compound	system	theory	remark	calculated band gap Eg (counting any defect levels) [eV]
P42/nmc tetragonal HfO₂ containing 12.5% yttrium and 12.5% niobium on the metal sites	stress-free, one quasi-random Hf24Y4Nb4O64 cell	GGA-PBEsol	not checked against measurements	3.2
vacancy-compensated 12.5 cation% Al-doped ZrO₂ in the polar Pca21 structure (3.12% of O sites vacant, layer-by-layer dopant filling of adjoining cation planes stacked along a)	stress-free, Zr28Al4O62 cell	r²SCAN+rVV10	not checked against measurements; the polar phase is strongly distorted	4.2